With PBE, we obtain for Cl incorporated on the O sublattice (Cl_O) (next to 1 Fe and 3 In) in In2MnFeO6 (space group P-6m2) (4.17% Cl) (remark: not the ground state) a cell length a of 3.394 Å, a c of 12.60 Å, an average bond length at the dopant site (4 nearest neighbors) of 2.497 Å and a per-atom volume change ΔV/V_0 of 3.765 %.
With PBE, we obtain for a neutral Nb-site vacancy (V_Nb) (5-fold site) in a sheet of niobium(V) oxide (Nb2O5) (28-atom cell, O-rich) (remark: doubtful: it includes the strain energy of another functional's geometry) a formation energy E_f of 4.4 eV.